DFT results

gaseous SbH2(NHtBu), name: (tert-butylamido)dihydridoantimony / ωB97M-V without VV10//ωB97X-D3(BJ) (remark: not checked against measurements) / mean static electronic polarizability ⟨α⟩ 15.2 Å^3
a-InGaZnO (In:Ga:Zn = 5:1:6), In atom (bonded to 5 O; 2.63 Å from the defect) at an O vacancy with one H 2.1 Å away (charge -1; as H on metal; the missing O was bonded to 2 In and 2 Zn; the metals nearest to the vacant site are In at 1.4 Å, Zn at 2.2 Å, Zn at 2.6 Å, Zn at 2.7 Å and In at 2.7 Å) / LAK on r²SCAN geometries (remark: such values missed their lab check, which had only other elements; a learned potential made the glass; the structure isn't a minimum in HSE06; it may ionize in a larger cell; metals trap two of the electrons, and in HSE06 such forms are almost never as stable as charge +1) / ¹¹⁵In C_Q -223 MHz
α-cristobalite SiO2(101) with 4.9 single silanols per nm², reaction O-H* + CrCp2 → O-Cr(C5H5)* + CpH (first ligand exchange), 1.63 nm² cell / HSE06-D3(BJ)//r²SCAN+rVV10 (remark: r2SCAN+rVV10 missed its lab check on barriers; a spin crossing wasn't calculated; the path ends above the lowest product, and the step's own rise may be far lower) / ΔE‡_overall, largest rise from any state to a subsequent one, desorption step included 1.23 eV
bare monoclinic HfO2(001), ordered monolayer of the phosphonic acid C7H9O3P (R-PO(OH)2 → RPO3H* + H*, R = benzyl, H* on a surface anion), 2.53 molecules per nm², 2 per cell / BEEF-vdW on rev-vdW-DF2 geometries (remark: not checked against measurements; the surface may rebuild to a lower form; protons moved, so the layer isn't quite the equation's product; includes a rearrangement of the surface) / reaction energy per molecule relative to the uncoated surface and gas-phase molecules (negative = favorable) -3.21 eV
surface reaction CH₃OH(ads) → CH₃O(ads) + H(ads) on Cp-covered Ir(111) (1.9 Cp nm⁻²), A = 1.61 nm² / r²SCAN+rVV10//rev-vdW-DF2 (remark: the same calculation in rev-vdW-DF2 missed its lab check on clean surfaces' barriers; the layer has a lower arrangement that the search missed; it binds differently on the clean surface; the clean surface's cell may differ in width) / ETS(covered) − ETS(clean), both relative to the gas phase 0.06 eV
monoclinic zirconium(IV) oxide in #14, W dopant on a Zr site, charge 0, spin 1, about C1 symmetry, nucleus: W with 7 O at 2.02 to 2.20 Å, part of the defect and with the most spin / PBEsol on HSE06 geometries (remark: transition-metal guests' couplings missed their lab check; much of the isotropic part may be the PAW potential's error; the PAW potential made test molecules' isotropic parts too large; the orbital term is left out, and may be large; the isotropic part lacks core polarization) / isotropic component of the ¹⁸³W hyperfine interaction -104 MHz
CH3CCHC adsorbed on Al/Cu-terminated θ-CuAl2(101) / r²SCAN+rVV10//rev-vdW-DF2 (remark: the same calculation in rev-vdW-DF2 missed its lab check) / formation energy (reference species: CH₄(g), H₂(g)) 5.09 eV
perovskite SrTiO₃ with 2 Sr replaced by Na and 2 Ti by Ta in a supercell of 8 formula units, single quasirandom supercell with Cm symmetry at zero stress / r²SCAN+rVV10 (remark: not checked against measurements) / VBM O fraction 0.98 / Ti-projected weight of the conduction band edge 0.80 / Ta-projected weight of the conduction band edge 0.12 / O-projected weight of the conduction band edge 0.06
a-InGaZnO (In:Ga:Zn = 3:1:1), O atom (bonded to 1 In and 2 Ga; 3.18 Å from the defect) at an O vacancy holding one H (charge +1; as H on metal; the missing O was bonded to 1 In and 2 Ga; nearest metals Ga at 1.9 Å, Ga at 2.2 Å, In at 2.8 Å, In at 3.4 Å and In at 3.5 Å) / LAK on r²SCAN geometries (remark: such values missed their lab check; a learned potential made the glass) / C_Q(¹⁷O) 5.33 MHz
Rh(100) surface carrying 3.5 adsorbed fluorine atoms per nm², with no termination before adsorption, cell area 1.15 nm² / r²SCAN+rVV10 (remark: its electronic state is in doubt) / number of broken back bonds per cell 0
amorphous Ga-Zn oxide (Ga:Zn = 1:2), Zn atom (bonded to 4 O at 1.91 to 2.03 Å), defect-free, quenched sample 4 / HSE06 on r²SCAN geometries (remark: such values missed their lab check; a learned potential made the glass) / C_Q(⁶⁷Zn) -22.4 MHz
CH₃/C54-TiSi₂(111) (Si termination, Ti precoverage 17.6 nm⁻²), A = 1.36 nm² / rev-vdW-DF2 (remark: the program warned about an electronic state) / total net Bader charge summed over the adsorbate atoms -0.66 e / work function change upon adsorption, ΔΦ -0.03 eV / top harmonic vibrational frequency of the adsorbed species 2901 cm^-1
zinc-blende AlAs in F-43m, interstitial P, charge -1, no free-carrier scattering / HSE06 (partly with r²SCAN force constants) + T-matrix and Boltzmann transport (remark: the same calculation in r2SCAN missed its lab check on dopants that give free carriers; the defect's scattering is probably a little low; from a small supercell, whose images affect the defect strongly) / number density of defects degrading the 300 K lattice thermal conductivity by 10% 2.2e+18 cm^-3 / number density of defects degrading the 300 K lattice thermal conductivity by 50% 2.9e+19 cm^-3
H diffusion along the coincidence interface between Rh (111) and the O-terminated (0001) face of α-quartz SiO₂, coincidence-site match of 13:4 surface cells, θ = 13.9°, SiO₂ strain -1.5%, -1.5% / RPBE (remark: the same calculation in r2SCAN missed its lab check; an idealized interface; some host atoms leave their sites in the lowest form; a lower state lies just beyond the searched zone) / excess energy of H on an interstitial site over the most favorable H configuration there 0.00 eV
non-crystalline ZrO₂ layer over a non-crystalline Al₂O₃ underlayer, O atom (bonded to 3 Zr at 2.01 to 2.17 Å; 2.4 Å from the defect's centre; 1.5 Å into the amorphous ZrO2 from the interface) at an O vacancy (charge -1; spin moment 1 μB; 0.1 Å into the amorphous Al2O3 from the interface) in a stack / HSE06 ΔSCF (remark: atoms' shifts narrowly missed their lab check; one small model of the interface; the mean of any spin-split line) / oxygen 1s binding energy minus its average over the interior of the amorphous ZrO₂ lacking the defect -0.61 eV
Mo(110) surface with a 1/2 ML (2×1) oxygen overlayer in threefold sites, Cl atom (bonded to Mo, and to 2 Mo of the surface) of intact adsorbed MoOCl4, surface coverage 0.89 nm⁻² / PBEsol ΔSCF on r²SCAN+rVV10 geometries (remark: not checked against measurements; partly dissociated, with a bond stretched by over 18%; at best metastable, as a reacted form is lower) / Cl 2p3/2 binding energy shift relative to Cl bonded to Mo in gas-phase MoOCl₄ (work function of the adsorbate-free surface added) -1.77 eV
CH₂OH on MeCp-covered Ru(0001) (MeCp coverage 1.9 nm⁻²), A = 1.59 nm² / r²SCAN+rVV10//rev-vdW-DF2 (remark: the same calculation in rev-vdW-DF2 missed its lab check on clean surfaces) / formation energy referenced to gas-phase CH₄, H₂O and H₂ 0.87 eV
Ta(CH₃O)₄(NH)* on the N-terminated ε-TaN(101̄1) surface / rev-vdW-DF2 (remark: this method missed its lab check) / ΔEf (vs. Ta(s), CH₄(g), H₂O(g), NH₃(g), H₂(g)) -3.49 eV
Mg-doped antipolar orthorhombic Pbca ZrO₂ with 6.25% Mg on the cation sites and 3.12% charge-compensating O vacancies on the O sites, lattice-matched to the polar phase's (001) plane under +2% biaxial strain, own minimum-energy orientation, cation disorder from a single Zr₃₀Mg₂O₆₂ SQS / r²SCAN+rVV10 (remark: not checked against measurements) / energy referenced to the polar Pca21 film -17.0 meV per formula unit
hydrogen-passivated germanium (001) surface with 2×1 periodicity, reaction SiH2Cl2(g) + H* → SiH2Cl* + HCl(g) (exchange with a surface group; the molecule's Si atom gives one of its own H atoms to the leaving group, and takes the surface's) at a surface Sn atom next to Ge, surface supercell of 2.56 nm² / r²SCAN+rVV10 / formed Si-Sn bond length in the final state (FS) 2.57 Å / formed Si-H bond length in the final state (FS) 1.48 Å
aqueous conversion of [Cu(C10H8N2)(H2O)2]⁺ (distorted tetrahedral, singlet, ligand bound by 2 ring N) to [Cu(C10H8N2)(H2O)]⁺ (trigonal planar, singlet, ligand bound by 2 ring N), balanced by liquid water; ligand, in any protonation state: 2,2′-bipyridine / r²SCAN-D4/SMD//B3LYP-D4 with no outer waters (remark: not checked against measurements) / standard Gibbs energy change at 25 °C 3.2 kJ mol⁻¹
AlH(CH3) adsorbed on Al/Co-terminated CoAl(110) precovered with 3.3 PF3 per nm², 0.91 nm² cell / optB88-vdW//rev-vdW-DF2 (remark: the same calculation in rev-vdW-DF2 missed its lab check on clean surfaces; a bond is so stretched that an adsorbate may be little more than its pieces) / E_form (ref. Al(s), CH₄(g)) -1.72 eV / ΔΔE_ads vs. clean surface (positive = weaker binding) -0.14 eV
GaN in the flat-layer P6_3/mmc-type hexagonal structure (planarity imposed), with Zn on 8.33% and Ti on 8.33% of cation sites, epitaxially strained to the (0001) plane of the wurtzite phase at +2% biaxial strain, single Ga₄₀Zn₄Ti₄N₄₈ SQS / DFT-r2SCAN (remark: the same calculation in HSE06 missed its lab check) / calculated Eg (counting any defect levels) 1.88 eV
cubic scandium sesquioxide in #206, F dopant on an O site, total magnetic moment 0 μB for q = +1 and 1 μB for q = 0 / DFT-r2SCAN (remark: such barriers missed their lab check, and real ones can be far lower) / classical barrier for hole capture at charge state 0 (configuration-coordinate diagram) 2.19 eV